Simulation summary

Task: estimate the r²SCAN+D3(BJ) result for Y3AlHf2N4 (space group Cm).
Answer: energy of formation -1.42 eV per atom

Q: What does GGA-PBEsol give for ScZrRuCu (space group Imm2)?
A: The density of states within about 0.4 eV of the Fermi level is 0.690 states/eV per atom and the highest zone-centre vibration of the computed cell is 259.7 cm⁻¹.

Q: What does DFT-LDA give for NaGaGeSe4 (space group I-4)?
A: The volume is 26.0 Å³ per atom.

Task: estimate the HSE result for KRbLiVTe4 (space group I-4).
Answer: mean electron mass 1.43 electron masses

Task: estimate the LAK result for AuScS2 (space group R-3m) (keeping the AuAlS2 lattice).
Answer: theoretical band gap 1.08 eV

Q: What does M06-2X give for double perovskite K2LiAlH6?
A: The theoretical band gap is 5.87 eV.

Q: What does MACE-MPA-0 (machine-learned potential) give for NbMo (space group Imma) (remark: without LO-TO splitting)?
A: The top optical phonon is 238 cm⁻¹.

Task: estimate the PBEsol+D3 result for RbSrCO3F (space group P-6m2) (remark: doubtful: it includes the strain energy of another functional's geometry).
Answer: energy of formation -2.53 eV per atom

Q: What does GGA-PBEsol give for ScNbO4 (space group Cmc21) (+2.4% isotropic strain within the (001) plane)?
A: The energy relative to the unstrained cell is 12.41 meV/atom and the mean in-plane stress, positive in tension is 6.405 GPa.

Task: estimate the DFT-LDA result for Sb2S2Se (space group R-3m) (remark: doubtful: it relaxed to a cell whose proportions differ from the given one's by over 8%).
Answer: elastic constant C44 43.97 GPa and Poisson's ratio (Hill average) 0.240

Q: What does LAK give for Sc2Ru3Pt (space group R-3m)?
A: The density of states within about 0.2 eV of the Fermi level is 0.567 states/eV per atom.

Task: estimate the WC result for δ-Pd2Al3 (-1% isotropic strain within the (11-20) plane).
Answer: theoretical band gap 0.00 eV